Computed values

- monoclinic Rb2CaUSe4 [P2/m, no. 10]: r2SCAN+rVV10 total magnetic moment per atom 0.2 Bohr magnetons per atom
- tetragonal MnPd15Sn4 [P4/mmm, no. 123]: DFT-r2SCAN total magnetic moment per atom 0.2 Bohr magnetons per atom
- orthorhombic Sc5As2Te2 [Cmce, no. 64]: DFT-r2SCAN total magnetic moment per atom 0.0 Bohr magnetons per atom
- Ti4FeIr5 [P4/mmm]: DFT-r2SCAN total magnetic moment per atom 0.4 Bohr magnetons per atom
- orthorhombic LiCuNpO4 [Imma, no. 74]: r2SCAN+U total magnetic moment per atom 0.1 Bohr magnetons per atom
- CrPd5Cu4 [P4/mmm]: DFT-r2SCAN total magnetic moment per atom 0.0 Bohr magnetons per atom
- monoclinic C12H16N3O2 [C2/c, no. 15]: r2SCAN+rVV10 total magnetic moment per atom 0.0 Bohr magnetons per atom
- monoclinic Rb3Pb2NpTe6 [C2/m, no. 12]: r2SCAN+rVV10 total magnetic moment per atom 0.0 Bohr magnetons per atom
- Ti3Rh [Pm-3n]: DFT-r2SCAN total magnetic moment per atom 0.1 Bohr magnetons per atom
- Ti3Te [Pm-3n]: DFT-r2SCAN total magnetic moment per atom 0.3 Bohr magnetons per atom
- orthorhombic Zr2TiZn2 [Cmmm, no. 65]: DFT-r2SCAN total magnetic moment per atom 0.0 Bohr magnetons per atom
- monoclinic CePd2Sn2 [P2_1/m, no. 11]: DFT-r2SCAN total magnetic moment per atom 0.0 Bohr magnetons per atom